Crystal & Space group & Case & Theory & Remark & Calculated E$_g$ [eV] & expt. \\
\hline
NbPdSi & Pnma & +2% uniaxial strain along [100], other dimensions held & GGA-PBEsol & - & 0.00 & - \\
KMgCuO$_2$ & P2/c & - & HSE & - & 2.82 & - \\
CaBi2Ta2O9 & I4/mmm & - & LDA & - & 1.95 & - \\
I6 Na2 Pd1 & R-3 & - & vdW-DF-cx & - & 0.30 & - \\
laitakarite (Bi4Se3) & R-3m & -2% biaxial strain in the (10-10) plane & HSE06+D3(BJ) & - & 0.00 & - \\
PrAuO3 & R-3c & - & HSE & - & 0.00 & - \\
C$_4$H$_5$N$_3$Se & P-1 & at 4.5 GPa & HSE06+D3 & - & 4.08 & - \\
HgSnBi & I4mm & in the InSnBi lattice & HSE & - & 0.00 & - \\
ZrPt2S3Se3 & P3m1 & - & HSE06+D3 & - & 0.91 & - \\
ZrIr$_2$Si$_2$ & I4/mmm & - & HSE & - & 0.00 & - \\
TiIr$_2$Al & Fm-3m & - & rVV10 & - & 0.00 & - \\
B8P6SbAs & Amm2 & -2.4% uniaxial strain along [001] & evGW0@PBEsol & - & 1.24 & - \\
L12 CoPt$_3$ & - & under uniaxial strain of -0.5% in the [001] direction & r²SCAN & - & 0.00 & - \\
ordered Mo$_{0.75}$W$_{0.25}$Se$_2$ & Cm & - & GFN1-xTB (tight binding) & doubtful: it relaxed to a cell whose proportions differ from the given one's by over 8% & 1.18 & - \\
CCl$_3$F$_3$Si & C2/m & - & HSE06+D3 & - & 7.87 & - \\
ScBi$_3$Sb$_2$Se$_9$ & P3m1 & - & r²SCAN+D3(BJ) & - & 0.45 & - \\
lithium hydride & Fm-3m & - & LDA & - & 2.54 & - \\
Cu$_2$Ag$_7$ & P-31m & at 6 GPa & HSE03 & - & 0.00 & - \\
LaTaN$_2$O & Fmmm & under uniaxial strain of +1.5% in the [100] direction & HSE03 & - & 1.32 & unstrained LaTaN2O (perovskite): optical gap 2.0 eV (powder, from absorption onset wavelength, diffuse reflectance) \\
Zr$_3$NbCN$_2$ & Imm2 & - & LDA & - & 0.00 & - \\
GeSc$_2$S$_2$Te$_2$ & Imm2 & - & PBE0 & - & 0.77 & - \\
MgHg$_3$S$_2$Se$_2$ & R3m & - & PBE0 & - & 1.10 & - \\
EuPtGe$_3$ & I4mm & +1.5% shear, axes [100] and [001] & r²SCAN & - & 0.00 & - \\
GaB5N4P2 & P-6m2 & - & GW (G0W0@HSE06) & - & 1.57 & - \\
KCrF$_6$ & R-3 & FM configuration & SOGGA & - & 0.00 & - \\
TaSbRh$_6$ & P4/mmm & under uniaxial strain of -3.6% in the [110] direction & HSE & - & 0.00 & - \\
FeAg$_2$Al$_3$Ga$_3$ & P-62m & in the FeZn$_2$Al$_3$Ga$_3$ lattice & r²SCAN & - & 0.00 & - \\
Tl$_2$Ni$_3$Se$_4$ & Fmmm & +3.6% shear, axes [010] and [100] & LAK & - & 0.42 & - \\
Cd$_4$PbTe$_5$ & R-3m & - & HISS & - & 0.00 & - \\
Fe$_2$NiAlC & P4/mmm & - & MS-PBEl & - & 0.00 & - \\
Ni$_4$SnSb & P4mm & +4.5% shear, axes [001] and [110] & MS-PBEl & - & 0.00 & - \\
TiCo$_2$Al$_5$ & P2/m & - & HSE & - & 0.00 & - \\